First-principles data

At the HSE06 level, ordered Zr₀.₅Ti₀.₅O₂ (100) (space group I-4m2, #119) (film 7.8 angstroms in thickness) shows an ionization potential of 7.81 eV. According to PBEsol, Sn₄In₃SbSe₁₀ (space group Pm, #6) has a Sb–neighbour distance averaged over the 6 closest atoms of 2.873 Å and an In–neighbour distance averaged over the 6 closest atoms of 2.832 Å. At the PBE+D3(BJ) level, aluminum shows a density of electronic states g(E) within roughly 0.4 eV on either side of the Fermi level of 0.410 states/eV per atom. According to PBEsol, a neutral Pd vacancy (site 2 of 2) in dhcp Pd (space group P63/mmc) (36-atom cell, from the pure elements) has an E_form of 1.42 eV. According to HSE06, spinel tin nitride has a calculated largest energy gap near the Fermi level of 1.319 eV and a calculated electronic gap between occupied and empty levels of 1.319 eV. As measured, Sn3N4 (Fd-3m) has a band gap of 1.55 eV (γ, spinel). At the WC level, KNaPdH₄ (space group I-4m2, #119) (remark: doubtful: it includes the strain energy of another functional's geometry) shows a ΔE_mix vs. I4/mmm Na₂PdH₄ and I4/mmm K₂PdH₄ of 24.74 meV/atom. According to PBE0@PBE, a sheet of Zr2SnPtS8 (space group C2/m) (2 layers) has an electron affinity (EA) of 4.78 eV. At the PET-OMat-S (machine-learned potential) level, WZ aluminum arsenide (10-10) (film 3.4 angstroms in thickness) shows a γ_surf of 0.53 J/m^2. At the PBEsol level, Co₂PtSi₆ (space group P-3m1, #164) (remark: doubtful) shows a density of electronic states g(E) within roughly 0.2 eV on either side of the Fermi level of 0.253 states/eV per atom. At the PBEsol level, Al₃P₂As (11-20) (space group P3m1, #156) (film 9.8 angstroms in thickness) shows a mean NN distance of 2.360 Å, a vertical distance between the film's topmost and bottommost nuclei of 8.509 Å and a closest atom–atom distance of 2.317 Å. At the PBEsol level, F on the O site (site 1 of 3) in KLaTa₂O₆ (space group Cmmm, #65) (substitution level 1/18) shows a ΔE_sub of 1.38 eV. At the PBEsol level, Ag substituting for Li (site 1 of 2) in Li6CuAl (space group P-6m2) (8.33% Ag) shows a density of electronic states g(E) within roughly 0.4 eV on either side of the Fermi level of 0.364 states/eV per atom. At the rev-vdW-DF2 level, a 2D sheet of 1T-hafnium disulfide (5 ML) shows an electron affinity (EA) of 5.40 eV. According to PBE, a neutral Zn vacancy defect in a sheet of ZnGeCl₆ (32 atoms per supercell) has a net spin magnetic moment per cell of 2 μ_B and a maximum site-projected spin moment of 0.114 μ_B. According to PBE, cobalt disulfide (001) (space group Pa-3, #205) (film 8.1 angstroms in thickness) has a density of electronic states g(E) within roughly 0.2 eV on either side of the Fermi level of 0.466 states/eV per atom, a spin polarization near the Fermi level of -13.12 % and a maximum site-projected spin moment of 0.382 μ_B. At the PBEsol level, ordered Li₂Zr₀.₅Ti₀.₅O₃ (space group C2, #5) shows a cell volume per atom of 9.2 Å³ per atom.